Relaxed structures from a DFT study of interstitial Ge near the interface of HfO2/SiO2 on Si0.75Ge0.25(001) strained to Si

They can include metastable forms and reference structures, such as a clean host or a free molecule. Learned potentials proposed many of the starting structures, and made any amorphous part.

A periodic cell (Ge23H4Hf33O130Si100), relaxed in r2SCAN:
290
Lattice="10.8885 0 0 0 10.8885 0 1.0626 -0.3853 38.1647" pbc="T T T"
O 3.008 3.01 0.056
O 8.311 8.162 0.104
Si 9.493 9.288 0.22
Si 1.771 1.96 0.307
Si 2.008 7.048 0.344
Si 4.071 9.418 0.325
Si 7.186 7.048 0.421
Si 7.457 1.828 0.528
Si 9.121 3.566 0.514
Si 4.151 4.004 0.788
Ge 2.854 0.146 1.545
Si 0.242 8.146 1.535
Si 8.51 0.073 1.65
Ge 0.116 2.804 1.744
Ge 8.276 5.404 1.733
Ge 5.58 8.22 1.689
Si 5.693 2.671 1.909
Si 2.964 5.601 1.91
Si 9.783 6.804 2.995
Si 1.526 9.581 2.973
Ge 7.032 9.639 3.022
Si 4.273 1.303 3.114
Ge 1.477 4.228 3.146
Si 9.8 1.331 3.162
Si 6.953 4.127 3.236
Si 4.341 6.896 3.234
Ge 2.912 2.751 4.446
Ge 8.397 8.175 4.397
Si 2.904 8.286 4.441
Si 0.256 -0.012 4.491
Si 5.619 -0.002 4.493
Si 8.396 2.74 4.477
Si 0.13 5.538 4.534
Si 5.654 5.508 4.588
Si 6.992 1.394 5.791
Si 4.254 4.132 5.841
Si 1.55 6.895 5.792
Si 9.744 9.548 5.806
Si 1.57 1.381 5.872
Si 9.715 4.114 5.885
Si 7.041 6.858 5.896
Si 4.278 9.557 5.89
Ge 8.36 0.026 7.178
Si 2.955 0.074 7.243
Ge 5.618 2.741 7.186
Si 0.207 2.751 7.233
Ge 2.893 5.515 7.2
Ge 11.063 8.182 7.217
Si 8.388 5.494 7.251
Si 5.652 8.198 7.252
Si 4.294 1.406 8.637
Si 9.728 1.388 8.584
Si 1.544 4.134 8.599
Ge 6.979 4.141 8.606
Si 4.303 6.827 8.61
Si 9.72 6.829 8.648
Ge 1.558 9.589 8.602
Si 7.01 9.563 8.61
Si 2.949 2.825 9.95
Si 11.026 0.022 9.967
Si 5.687 0.053 9.977
Ge 8.346 2.717 9.999
Si 5.613 5.48 10.009
Si 11.09 5.472 9.993
Ge 2.951 8.193 10.007
Si 8.357 8.209 9.99
Si 1.55 1.42 11.171
Si 9.694 4.134 11.322
Si 6.977 6.853 11.329
Si 4.368 9.583 11.325
Si 6.992 1.361 11.445
Si 4.298 4.129 11.42
Si 1.551 6.825 11.375
Si 9.686 9.563 11.405
Ge 2.954 0.127 12.544
Ge 11.049 2.679 12.579
Ge 8.326 5.495 12.727
Si 11.086 8.197 12.726
Si 8.324 -0.007 12.844
Si 5.651 2.743 12.811
Si 2.962 5.55 12.75
Ge 5.673 8.213 12.786
Ge 1.549 4.086 13.925
Si 1.641 9.613 13.907
Si 4.279 1.34 14.121
Si 9.763 1.336 14.098
Si 9.733 6.862 14.117
Si 6.979 4.12 14.192
Si 4.228 6.926 14.217
Ge 7.02 9.541 14.393
Si 0.535 0.186 15.331
Si 2.626 2.509 15.261
Si 8.705 2.986 15.345
Si 10.91 5.227 15.274
Si 3.247 8.775 15.383
Si 5.039 10.427 15.449
Si 5.827 5.769 15.473
Si 8.234 7.845 15.654
O 1.556 1.384 15.785
O 9.809 4.114 15.84
O 7.046 6.762 15.925
H 0.796 5.839 16.373
O 3.063 3.319 16.597
O 8.153 2.2 16.669
O 11.168 10.238 16.726
O 2.448 8.628 16.842
H 5.276 -0.03 16.857
O 5.093 5.405 16.883
O 8.886 8.088 17.144
Si 1.254 9.349 17.695
Si 2.579 3.382 18.138
O 6.448 3.541 18.069
Si 7.837 2.712 18.17
O 1.049 3.965 18.237
O 10.009 5.901 18.161
Si 5.292 4.651 18.288
Si 9.768 7.49 18.375
O 11.201 8.24 18.404
O 2.679 1.898 18.744
O 9.205 3.459 18.667
O 3.806 4.226 18.817
Si 10.483 4.482 18.81
O 1.953 10.255 18.837
O 7.433 1.478 19.106
O 5.937 5.584 19.445
Si 2.057 0.749 19.675
O 8.975 7.723 19.797
O 11.444 1.272 20.034
O 6.661 10.044 20.12
Si 7.523 0.521 20.39
O 10.719 4.734 20.378
O 9.12 0.24 20.576
O 2.921 0.551 21.019
Si 6.38 5.177 20.953
Si 10.379 1.019 21.197
O 7.821 4.514 21.216
Si 9.178 7.978 21.387
Hf 5.987 8.778 21.452
O 5.276 4.139 21.57
O 6.38 6.646 21.662
O 10.353 8.939 21.733
O 7.065 1.191 21.779
O 3.239 5.735 21.799
O 10.019 2.402 22.042
Hf 9.702 4.447 21.978
O 4.135 8.205 22.017
O 9.307 6.566 22.234
O 7.841 8.563 22.215
O 2.839 3.12 22.297
Si 3.877 4.342 22.322
O 1.534 7.671 22.29
O 11.035 0.263 22.474
Si 2.999 7.161 22.506
O 5.372 10.257 22.708
Hf 3.135 1.006 22.926
O 11.284 4.804 23.281
Hf 0.682 9.212 23.267
O 2.572 9.928 23.422
Hf 7.571 6.623 23.486
Hf 6.569 0.823 23.662
O 4.891 1.936 23.703
O 1.58 1.793 23.869
O 6.459 4.988 23.946
O 3.831 4.574 23.981
Hf 10.425 1.514 24.097
O 8.4 1.952 24.135
O 8.851 4.844 24.091
O 3.335 7.183 24.182
O 5.865 7.595 24.182
Hf 1.834 3.809 24.299
Hf 4.423 9.171 24.26
O 11.458 7.807 24.803
Hf 10.425 6.012 24.872
O 8.733 7.435 24.928
O 10.633 10.573 24.866
O 6.219 10.117 25.013
Hf 7.49 3.58 25.132
Hf 5.027 5.898 25.115
O 3.707 0.307 25.18
O 10.989 3.061 25.383
O 1.377 5.457 25.602
O 6.566 1.645 25.664
Hf 4.527 2.178 25.821
O 2.706 2.989 26.024
O 5.578 3.985 26.052
Hf 2.15 7.292 26.15
O 3.709 8.751 26.168
O 6.701 6.248 26.444
O 3.758 6.004 26.645
O 8.607 9.74 26.648
O 9.791 5.973 26.748
Hf 8.3 7.56 26.921
Hf 10.523 10.398 26.921
Hf 6.823 10.604 26.871
O 1.453 0.755 26.978
O 7.994 3.738 27.015
O 1.278 9.098 27.008
Hf 3.011 10.447 27.046
O 9.921 1.432 27.137
Hf 0.93 2.697 27.274
O 4.679 0.87 27.456
O 6.501 8.783 27.683
Hf 6.51 4.9 28.015
O 1.943 6.885 28.21
O 9.97 7.916 28.164
O 7.268 1.107 28.286
O 10.38 3.892 28.325
O 2.223 3.781 28.439
Hf 8.873 2.474 28.485
O 4.89 3.668 28.567
Hf 3.381 5.452 28.632
O 8.018 6.157 28.679
Hf 9.951 5.83 28.891
O 5.226 6.376 28.984
O 2.756 9.71 29.019
O 10.605 10.309 29
Hf 0.823 8.485 29.12
Hf 5.575 1.848 29.242
O 0.887 1.845 29.468
O 7.309 3.469 29.49
Hf 5.785 8.309 29.524
O 5.404 10.455 29.743
O 3.702 1.483 29.98
Hf 2.326 2.943 30.303
O 11.065 6.904 30.258
O 9.249 1.851 30.388
O 2.895 5.093 30.514
O 7.415 8.211 30.492
Hf 10.869 0.46 30.715
Hf 3.628 10.351 30.658
O 9.547 4.632 30.872
O 4.435 8.471 31.04
O 0.872 9.327 31.025
O 5.88 2.38 31.229
Hf 7.92 3.209 31.49
O 1.891 0.811 31.72
O 1.06 3.66 31.792
O 3.501 3.305 32.126
Si 10.585 4.484 32.093
O 7.075 4.915 32.14
Si 7.722 8.401 32.067
Hf 11.173 7.84 32.293
O 9.874 0.083 32.43
O 2.414 7.157 32.396
O 9.178 7.835 32.367
Si 4.818 2.455 32.453
O 7.459 9.943 32.451
Hf 2.54 5.133 32.601
O 4.236 0.969 32.807
O 7.819 1.701 32.757
O 11.251 5.788 32.767
O 3.114 9.753 32.847
O 6.497 7.574 32.854
Si 8.398 0.239 33.074
Si 2.695 0.405 33.093
O 4.747 5.899 33.075
Hf 4.062 7.916 33.098
O 9.777 3.595 33.215
Si 6.4 5.918 33.176
O 5.541 3.141 33.698
O 11.249 8.705 34.086
O 1.975 0.801 34.447
O 2.478 5.184 34.569
O 7.293 5.857 34.551
O 8.211 0.044 34.696
Si 10.048 3.429 34.859
O 3.481 7.575 34.978
O 11.6 2.943 35.176
O 3.578 2.588 35.303
Si 5.191 2.88 35.262
O 8.952 2.391 35.371
O 9.334 7.472 35.411
Si 2.059 2.03 35.522
O 9.647 4.888 35.451
Si 10.839 8.137 35.531
Si 8.543 6.082 35.556
Si 2.509 6.416 35.617
Si 7.844 1.247 35.716
O 6.25 1.676 35.662
O 1.003 6.969 35.895
O 5.572 4.192 36.073
O 10.873 9.204 36.789
O 2.044 1.418 37.022
O 2.9 5.854 37.102
O 7.801 6.082 37.061
O 8.103 0.781 37.238
H 10.642 3.591 37.339
Ge 6.933 4.003 37.313
H 5.79 9.557 37.264
O 4.025 7.912 38.056

A periodic cell (Ge23H4Hf33O130Si100, charge +2), relaxed in r2SCAN:
290
Lattice="10.8885 0 0 0 10.8885 0 1.0626 -0.3853 38.1647" pbc="T T T"
O 2.829 2.771 0.066
O 8.288 8.154 0.101
Si 4.032 3.866 0.224
Si 9.427 9.315 0.198
Si 1.572 1.766 0.331
Si 7.21 6.979 0.399
Si 1.911 7.058 0.43
Si 4.095 9.456 0.407
Si 7.485 1.816 0.485
Si 9.133 3.58 0.484
Si 0.171 8.187 1.537
Ge 2.779 0.097 1.591
Si 5.662 2.788 1.609
Si 8.487 0.073 1.651
Ge 8.296 5.394 1.739
Si 3.054 5.493 1.682
Ge 5.603 8.165 1.672
Ge 0.05 2.761 1.772
Si 4.297 1.391 2.962
Ge 1.534 4.195 3.032
Si 9.784 6.783 2.993
Si 1.514 9.518 3.007
Ge 7.023 9.623 3.001
Si 6.906 4.096 3.141
Si 4.322 6.808 3.144
Si 9.757 1.298 3.187
Si 5.606 0.047 4.394
Ge 2.928 2.736 4.385
Si 8.336 2.718 4.437
Si 2.905 8.2 4.404
Ge 8.395 8.164 4.379
Si 0.24 -0.038 4.492
Si 0.194 5.512 4.459
Si 5.646 5.468 4.532
Si 1.58 1.368 5.824
Si 6.97 1.376 5.77
Si 4.251 4.11 5.808
Si 9.72 4.099 5.795
Si 7.029 6.833 5.844
Si 1.555 6.856 5.783
Si 9.734 9.523 5.801
Si 4.278 9.558 5.791
Si 2.957 0.047 7.187
Ge 8.348 0.012 7.155
Si 0.199 2.738 7.173
Ge 5.606 2.722 7.163
Ge 2.899 5.486 7.183
Si 8.4 5.476 7.188
Si 5.648 8.2 7.183
Ge 11.062 8.154 7.195
Si 9.729 1.377 8.543
Si 4.287 1.376 8.603
Si 1.535 4.107 8.563
Ge 6.992 4.125 8.559
Si 4.309 6.826 8.563
Si 9.714 6.802 8.616
Si 7.002 9.541 8.576
Ge 1.564 9.572 8.564
Si 5.684 0.033 9.947
Si 11.029 0.008 9.926
Si 2.942 2.798 9.914
Ge 8.352 2.705 9.965
Si 5.626 5.474 9.96
Si 11.088 5.451 9.962
Ge 2.956 8.18 9.973
Si 8.353 8.189 9.957
Si 1.548 1.4 11.145
Si 9.696 4.118 11.299
Si 1.554 6.809 11.34
Si 6.979 6.835 11.302
Si 4.369 9.566 11.302
Si 6.995 1.347 11.409
Si 4.303 4.117 11.37
Si 9.688 9.548 11.366
Ge 2.954 0.111 12.519
Ge 11.05 2.662 12.556
Si 2.97 5.537 12.714
Ge 8.329 5.481 12.705
Si 11.09 8.185 12.692
Si 8.329 -0.021 12.812
Si 5.655 2.734 12.773
Ge 5.677 8.195 12.763
Ge 1.556 4.075 13.893
Si 1.641 9.599 13.884
Si 4.283 1.331 14.087
Si 9.765 1.321 14.075
Si 9.739 6.854 14.09
Si 6.98 4.106 14.167
Si 4.23 6.912 14.195
Ge 7.027 9.528 14.364
Si 2.635 2.504 15.236
Si 10.917 5.216 15.243
Si 0.541 0.178 15.31
Si 8.709 2.974 15.324
Si 3.252 8.767 15.361
Si 5.045 10.419 15.415
Si 5.834 5.758 15.454
Si 8.246 7.836 15.637
O 1.564 1.378 15.752
O 9.814 4.105 15.808
O 7.057 6.752 15.892
H 0.802 5.827 16.345
O 3.071 3.313 16.574
O 8.167 2.197 16.655
O 11.18 10.239 16.711
H 5.284 -0.035 16.822
O 2.462 8.633 16.825
O 5.112 5.403 16.873
O 8.89 8.075 17.133
Si 1.266 9.351 17.68
Si 2.595 3.379 18.117
O 6.469 3.542 18.063
Si 7.857 2.712 18.156
O 1.067 3.965 18.227
O 10.027 5.901 18.156
Si 5.309 4.647 18.276
Si 9.782 7.489 18.363
O 11.212 8.244 18.39
O 2.691 1.895 18.728
O 9.223 3.459 18.658
O 3.822 4.218 18.8
Si 10.502 4.48 18.795
O 1.96 10.253 18.833
O 7.461 1.484 19.105
O 5.945 5.575 19.448
Si 2.067 0.752 19.66
O 9.002 7.72 19.8
O 0.567 1.278 20.03
O 6.677 10.058 20.128
Si 7.54 0.535 20.392
O 10.732 4.728 20.371
O 9.132 0.241 20.6
O 2.927 0.566 21.016
Si 6.382 5.174 20.954
Si 10.398 1.023 21.196
O 7.83 4.53 21.244
Si 9.197 7.977 21.388
Hf 6.004 8.781 21.44
O 5.287 4.135 21.589
O 6.369 6.641 21.675
O 7.075 1.209 21.781
O 3.257 5.744 21.825
O 10.356 8.949 21.76
Hf 9.72 4.454 21.966
O 10.034 2.403 22.052
O 4.158 8.219 22.08
O 7.846 8.548 22.21
O 2.842 3.134 22.318
Si 3.892 4.347 22.341
O 9.332 6.569 22.25
O 1.554 7.687 22.308
O 11.071 0.277 22.478
Si 3.014 7.167 22.532
O 5.406 10.257 22.713
Hf 3.137 1.023 22.915
O 11.291 4.804 23.298
Hf 0.7 9.227 23.272
O 2.593 9.95 23.446
Hf 7.574 6.608 23.475
Hf 6.577 0.84 23.656
O 4.896 1.938 23.722
O 1.597 1.807 23.897
O 3.847 4.571 24.007
O 6.465 4.98 23.99
Hf 10.439 1.534 24.084
O 8.858 4.847 24.111
O 8.409 1.968 24.159
O 3.339 7.179 24.212
O 5.88 7.584 24.215
Hf 1.846 3.82 24.314
Hf 4.45 9.169 24.258
O 11.462 7.823 24.816
Hf 10.432 6.024 24.866
O 8.726 7.436 24.932
O 10.642 10.601 24.883
O 6.226 10.133 25.024
Hf 5.035 5.903 25.141
O 3.719 0.329 25.221
Hf 7.514 3.59 25.163
O 10.994 3.063 25.407
O 1.374 5.47 25.621
O 6.577 1.656 25.691
Hf 4.536 2.193 25.844
O 2.712 3.009 26.061
O 5.592 3.996 26.115
Hf 2.152 7.309 26.15
O 3.715 8.76 26.175
O 6.696 6.265 26.492
O 3.755 6.006 26.676
O 8.62 9.754 26.665
O 9.784 5.982 26.754
Hf 6.85 -0.236 26.863
Hf 8.307 7.566 26.911
Hf 10.536 10.415 26.924
O 1.458 0.772 27.021
O 1.282 9.113 27.022
Hf 3.031 10.472 27.033
O 7.994 3.741 27.069
O 9.927 1.442 27.191
Hf 0.935 2.714 27.28
O 4.681 0.91 27.513
O 6.497 8.825 27.682
Hf 6.505 4.904 28.04
O 1.929 6.889 28.227
O 9.976 7.923 28.176
O 7.256 1.114 28.345
O 10.389 3.894 28.36
Hf 8.873 2.481 28.519
O 2.222 3.795 28.489
Hf 3.375 5.474 28.64
O 4.884 3.685 28.653
O 8.023 6.148 28.709
Hf 9.954 5.841 28.883
O 5.215 6.401 29.005
O 2.772 9.699 29.011
O 10.619 10.315 29.036
Hf 0.83 8.496 29.117
Hf 5.589 1.878 29.33
O 0.926 1.845 29.541
Hf 5.781 8.337 29.478
O 7.283 3.436 29.555
O 5.382 10.448 29.829
O 3.719 1.487 30.054
Hf 2.356 2.957 30.335
O 11.056 6.928 30.284
O 9.268 1.854 30.431
O 7.381 8.218 30.495
O 2.887 5.145 30.563
Hf 3.568 10.37 30.646
Hf 10.884 0.466 30.735
O 9.526 4.635 30.894
O 4.375 8.412 31.012
O 0.948 9.33 31.048
O 5.844 2.472 31.394
Hf 7.923 3.202 31.525
O 1.966 0.79 31.778
O 1.054 3.662 31.811
Si 10.565 4.472 32.104
Si 7.703 8.405 32.061
O 3.501 3.368 32.229
O 7.061 4.9 32.205
Hf 11.139 7.844 32.265
O 9.862 0.042 32.435
O 9.155 7.842 32.369
O 2.395 7.191 32.506
O 7.427 9.934 32.478
Hf 2.484 5.144 32.583
Si 4.832 2.579 32.666
O 7.802 1.688 32.792
O 11.23 5.787 32.766
O 6.482 7.564 32.861
Hf 4.118 7.938 32.922
O 3.267 9.794 32.908
Si 8.391 0.224 33.077
O 4.263 1.106 33.073
Si 2.768 0.435 33.164
O 9.755 3.558 33.213
O 4.729 5.931 33.172
Si 6.388 5.908 33.22
O 5.43 3.308 34.006
O 11.24 8.644 34.106
O 1.929 0.724 34.479
O 2.367 5.162 34.599
O 7.202 5.831 34.637
O 8.236 0.046 34.705
Si 9.97 3.401 34.866
O 11.494 2.844 35.206
O 3.517 7.508 35.153
O 8.767 2.497 35.42
O 9.656 4.894 35.41
O 9.25 7.454 35.397
O 3.46 2.533 35.48
Si 5.088 2.782 35.525
Si 10.727 8.145 35.534
Si 1.939 1.92 35.581
Si 8.505 6.031 35.605
Si 2.319 6.385 35.596
Si 7.788 1.225 35.714
O 6.173 1.563 35.696
O 11.789 6.976 36.001
Ge 4.861 6.94 36.401
O 5.393 3.82 36.767
O 10.786 9.233 36.763
O 1.844 1.241 37.048
O 3.01 5.934 37.048
O 7.87 5.964 37.102
O 8.113 0.75 37.215
H 10.705 3.627 37.333
H 5.736 9.514 37.261
O 4.037 7.894 37.969

A periodic cell (Ge23H4Hf33O130Si100, charge +1, net moment 1 μB), relaxed in r2SCAN:
290
Lattice="10.8885 0 0 0 10.8885 0 1.0626 -0.3853 38.1647" pbc="T T T"
O 8.319 8.183 0.129
Si 9.489 9.319 0.214
Si 1.78 1.934 0.274
Si 4.045 9.409 0.287
Si 7.278 6.978 0.395
Si 1.948 7.071 0.382
Si 7.49 1.867 0.544
Si 9.169 3.606 0.513
Si 4.156 4.048 0.599
Ge 2.898 0.169 1.546
Si 0.212 8.179 1.568
Ge 5.587 8.167 1.603
Si 8.507 0.092 1.663
Ge 0.138 2.793 1.739
Si 5.719 2.805 1.813
Ge 8.345 5.416 1.79
Si 2.957 5.562 1.896
Si 4.309 1.403 3.046
Si 9.796 6.841 3.035
Si 1.546 9.61 2.963
Ge 6.998 9.63 2.969
Ge 1.466 4.237 3.141
Si 9.804 1.344 3.164
Si 6.968 4.159 3.241
Si 4.338 6.89 3.189
Si 5.62 0.045 4.442
Ge 2.922 2.777 4.442
Ge 8.377 8.209 4.403
Si 2.919 8.299 4.418
Si 0.271 0.006 4.49
Si 8.4 2.757 4.479
Si 5.655 5.536 4.581
Si 0.141 5.557 4.556
Si 7.001 1.399 5.775
Si 4.264 4.154 5.833
Si 1.576 6.912 5.785
Si 4.285 9.595 5.85
Si 9.748 9.569 5.794
Si 1.582 1.402 5.863
Si 9.718 4.133 5.885
Si 7.036 6.881 5.893
Ge 8.367 0.042 7.184
Si 2.962 0.089 7.235
Si 0.216 2.769 7.232
Ge 5.626 2.751 7.181
Ge 2.906 5.532 7.21
Si 5.651 8.235 7.239
Ge 11.069 8.196 7.211
Si 8.387 5.515 7.252
Si 4.3 1.418 8.629
Si 9.735 1.405 8.578
Si 1.551 4.149 8.597
Ge 6.983 4.154 8.599
Si 9.726 6.844 8.642
Si 4.314 6.854 8.601
Ge 1.565 9.605 8.591
Si 7.014 9.579 8.608
Si 11.031 0.035 9.971
Si 5.692 0.069 9.979
Ge 8.351 2.731 10.007
Si 2.956 2.837 9.951
Si 5.62 5.499 10.012
Si 11.095 5.487 9.995
Ge 2.954 8.209 10.012
Si 8.362 8.223 9.992
Si 1.558 1.431 11.168
Si 9.7 4.149 11.321
Si 6.986 6.864 11.329
Si 4.375 9.594 11.323
Si 6.995 1.374 11.447
Si 4.303 4.143 11.418
Si 1.555 6.838 11.374
Si 9.689 9.575 11.404
Ge 2.957 0.137 12.556
Ge 11.055 2.688 12.59
Ge 8.33 5.502 12.745
Si 11.088 8.206 12.731
Si 8.326 0.002 12.849
Si 5.655 2.758 12.818
Si 2.965 5.562 12.754
Ge 5.681 8.223 12.797
Ge 1.552 4.101 13.929
Si 1.644 9.619 13.908
Si 9.767 1.342 14.097
Si 4.284 1.352 14.125
Si 9.739 6.872 14.123
Si 6.981 4.127 14.203
Si 4.23 6.938 14.218
Ge 7.024 9.553 14.398
Si 0.537 0.19 15.341
Si 2.626 2.522 15.273
Si 10.915 5.236 15.29
Si 8.708 2.985 15.362
Si 3.247 8.785 15.393
Si 5.825 5.778 15.489
Si 5.044 10.442 15.459
Si 8.241 7.853 15.669
O 1.555 1.393 15.775
O 9.813 4.118 15.833
O 7.047 6.773 15.915
H 0.805 5.848 16.384
O 3.058 3.331 16.603
O 8.164 2.19 16.675
O 11.17 10.237 16.724
O 2.447 8.631 16.841
H 5.287 -0.015 16.865
O 5.084 5.424 16.891
O 8.89 8.092 17.151
Si 1.254 9.351 17.707
O 6.452 3.553 18.027
Si 7.833 2.715 18.178
Si 2.576 3.387 18.151
O 1.047 3.971 18.237
O 10.009 5.902 18.156
Si 5.296 4.654 18.294
Si 9.769 7.488 18.389
O 11.203 8.238 18.402
O 2.676 1.898 18.74
O 9.204 3.462 18.66
O 3.81 4.226 18.818
Si 10.481 4.485 18.822
O 1.956 10.262 18.834
O 7.408 1.495 19.119
O 5.949 5.576 19.447
Si 2.059 0.753 19.685
O 8.972 7.721 19.8
O 0.558 1.273 20.038
O 6.657 10.045 20.121
Si 7.518 0.522 20.396
O 10.716 4.741 20.383
O 9.12 0.249 20.555
O 2.928 0.549 21.019
Si 6.383 5.175 20.963
Si 10.374 1.019 21.198
O 7.823 4.506 21.214
Si 9.175 7.978 21.395
Hf 5.983 8.779 21.462
O 5.274 4.136 21.57
O 6.384 6.646 21.663
O 10.355 8.935 21.727
O 7.069 1.182 21.789
O 3.237 5.729 21.8
O 10.017 2.402 22.041
Hf 9.699 4.445 21.99
O 4.132 8.199 22.015
O 9.302 6.564 22.235
O 7.84 8.566 22.22
O 2.84 3.112 22.296
Si 3.876 4.337 22.324
O 1.531 7.664 22.294
O 11.023 0.258 22.474
Si 2.997 7.156 22.509
O 5.365 10.255 22.716
Hf 3.137 1 22.932
O 11.286 4.803 23.284
Hf 0.679 9.206 23.27
O 2.568 9.923 23.421
Hf 7.568 6.624 23.494
Hf 6.569 0.814 23.674
O 4.89 1.929 23.709
O 1.578 1.786 23.868
O 6.458 4.986 23.943
O 3.829 4.568 23.983
Hf 10.423 1.507 24.102
O 8.399 1.946 24.138
O 8.851 4.84 24.09
O 3.334 7.178 24.186
O 5.862 7.593 24.184
Hf 1.833 3.803 24.301
Hf 4.416 9.167 24.27
O 11.461 7.801 24.809
Hf 10.427 6.006 24.877
O 8.739 7.432 24.929
O 10.637 10.566 24.867
O 6.215 10.108 25.022
Hf 7.487 3.575 25.131
Hf 5.023 5.892 25.115
O 3.701 0.297 25.186
O 10.988 3.057 25.382
O 1.377 5.45 25.609
O 6.564 1.638 25.669
Hf 4.524 2.17 25.823
O 2.704 2.982 26.027
O 5.577 3.978 26.047
Hf 2.15 7.283 26.161
O 3.708 8.743 26.178
O 6.703 6.241 26.438
O 8.608 9.734 26.648
O 3.761 5.994 26.656
O 9.788 5.965 26.752
Hf 8.301 7.554 26.92
Hf 10.524 10.393 26.923
Hf 6.821 10.587 26.879
O 1.454 0.748 26.984
O 7.994 3.733 27.013
O 1.275 9.088 27.019
O 9.921 1.428 27.131
Hf 3.007 10.435 27.061
Hf 0.927 2.691 27.272
O 4.679 0.856 27.458
O 6.522 8.759 27.693
Hf 6.504 4.895 28.005
O 1.941 6.874 28.223
O 9.965 7.902 28.174
O 7.268 1.099 28.282
O 10.378 3.883 28.327
O 2.217 3.769 28.448
Hf 8.871 2.466 28.479
O 4.883 3.655 28.551
Hf 3.377 5.442 28.643
O 8.006 6.158 28.684
Hf 9.942 5.819 28.892
O 5.228 6.359 28.996
O 2.74 9.7 29.039
O 10.595 10.301 29
Hf 11.698 8.475 29.129
Hf 5.572 1.847 29.218
O 0.873 1.828 29.474
O 7.298 3.463 29.481
Hf 5.825 8.28 29.538
O 5.418 10.417 29.727
O 3.705 1.459 29.974
Hf 2.322 2.911 30.3
O 11.06 6.88 30.266
O 9.234 1.834 30.385
O 2.912 5.058 30.533
O 7.44 8.226 30.541
Hf 10.845 0.446 30.724
Hf 3.66 10.329 30.656
O 9.534 4.611 30.869
O 4.463 8.443 31.047
O 11.703 9.303 31.038
O 5.866 2.356 31.206
Hf 7.903 3.194 31.477
O 1.864 0.778 31.714
O 1.056 3.629 31.785
Si 10.578 4.448 32.081
Si 7.732 8.387 32.122
O 3.484 3.252 32.15
O 7.085 4.882 32.192
Hf 11.173 7.802 32.295
Si 4.801 2.383 32.426
O 2.422 7.108 32.393
O 9.183 7.806 32.423
O 9.862 0.098 32.469
Hf 2.53 5.089 32.607
O 7.465 9.915 32.555
O 4.216 0.887 32.745
O 7.791 1.696 32.743
O 11.247 5.745 32.763
O 3.083 9.69 32.827
O 6.5 7.547 32.886
Si 2.669 0.34 33.071
Si 8.387 0.257 33.109
O 4.764 5.863 33.112
Hf 4.073 7.874 33.079
O 9.777 3.531 33.193
Si 6.418 5.895 33.223
O 5.545 3.003 33.683
O 11.296 8.669 34.098
O 1.975 0.723 34.444
O 2.434 5.184 34.591
O 7.351 5.855 34.588
O 8.177 0.169 34.744
Si 10.053 3.424 34.833
O 3.498 7.562 34.985
Si 5.129 2.924 35.242
O 11.566 2.85 35.17
O 3.536 2.544 35.298
O 9.803 4.933 35.354
O 9.365 7.485 35.446
Si 2.033 1.957 35.506
O 8.852 2.568 35.463
Si 10.867 8.148 35.549
Si 8.642 6.051 35.552
Si 2.509 6.426 35.615
Si 7.797 1.365 35.761
O 6.227 1.854 35.824
O 5.327 4.41 35.759
O 1.038 7.006 35.993
O 10.876 9.242 36.795
O 2.02 1.362 37.019
Ge 5.577 5.512 37.144
O 2.96 5.86 37.115
O 8.036 5.888 37.087
H 5.716 9.506 37.186
O 8.101 0.856 37.264
H 10.68 3.687 37.351
O 3.854 8.024 38.13
O 4.068 2.596 38.157
